CaYSe2 (space group P4/mmm) by SevenNet-l3i5 (machine-learned potential) => formation energy from the elements -1.86 eV/atom
VFe4AlSi2 (space group R-3m), R-3m atomic arrangement with 50% mixed pairs by PBEsol => formation energy from the elements -0.60 eV/atom
MnNiSn4 (space group P4/mmm) by SCAN (remark: not the ground state; doubtful: it includes the strain energy of another functional's geometry) => formation energy from the elements 0.01 eV/atom
MnPtAl (space group P63/mmc) by r2SCAN => formation energy from the elements -0.85 eV/atom
Au2Zn3Ga3 (space group R32) by PBEsol => formation energy from the elements -0.14 eV/atom
PtO2F (space group C2221) by RPA@r²SCAN (remark: doubtful: it includes the strain energy of another functional's geometry) => formation energy from the elements -0.21 eV/atom
CaSnCd2O4 (space group Aem2) by MACE-MPA-0+D3(BJ) (machine-learned potential) => formation energy from the elements -1.72 eV/atom
BaCuTeO6 (space group P312) by PBEsol => formation energy from the elements -1.36 eV/atom
W2CoNiSi2 (space group R-3m) by PBEsol => formation energy from the elements 0.12 eV/atom
Fe3C2 (space group Cmcm) by LDA (remark: doubtful: it includes the strain energy of another functional's geometry) => formation energy from the elements 0.03 eV/atom
ordered In0.5Ga0.5P (space group P3m1) by MACE-MPA-0 (machine-learned potential) => formation energy from the elements -0.29 eV/atom
HfMo8 (space group I4/mmm) by PET-OMat-S (machine-learned potential) => formation energy from the elements -0.05 eV/atom